Calculated properties

ωB97X-D3(BJ) gives a reaction intermediate of CuI + Al(CH3)2Cl → CuCl + Al(CH3)2I (ligand exchange, gas phase) (on the singlet surface, new bonds made with the old ones still present) an Al-I bond distance (bond that forms during the reaction) of 2.76 Å and a Mayer bond order for the aluminum–iodine bond established in the course of the reaction of 0.47.

ωB97X-D3(BJ) gives the reaction of Al(CH3)2I with HI to form Al(CH3)I2 and CH4 in the gas phase a length of the new aluminum–iodine bond in the first reaction product of 2.44 Å, an Al-I Mayer BO (bond formed, product 1) of 1.23, a q_Hirshfeld(Al) in product 1 of 0.44 e, a distance between the newly bonded H and C atoms in the second product of 1.10 Å and a MBO of the newly formed H–C bond in product 2 of 1.00.

ωB97X-D3(BJ) predicts that the reaction of Al(CH3)I2 with HI to form AlI3 and CH4 in the gas phase has a length of the new aluminum–iodine bond in the first reaction product of 2.43 Å, an Al-I Mayer BO (bond formed, product 1) of 1.29, a q_Hirshfeld(Al) in product 1 of 0.35 e, a distance between the newly bonded H and C atoms in the second product of 1.10 Å and a MBO of the newly formed H–C bond in product 2 of 1.00.